Calculated properties

We ran optB88-vdW//rev-vdW-DF2 on SiCl adsorbed on Si-terminated NbSi2(10-12) (remark: the same calculation in rev-vdW-DF2 missed its lab check) and found that its ΔE_form with SiH₄, HCl and H₂ gases as the energy reference is -1.56 eV.